Simulation summary

chalcopyrite CuGaTe2 by HSEsol => magnetic moment 0.00 Bohr magnetons per atom
Zr3Co (space group Cmcm) by r2SCAN => magnetic moment 0.00 Bohr magnetons per atom
LaMg2 (space group P63/mmc) by r2SCAN => magnetic moment 0.00 Bohr magnetons per atom
Ag5 Al5 La2 (space group Pmmm) by r2SCAN => magnetic moment 0.00 Bohr magnetons per atom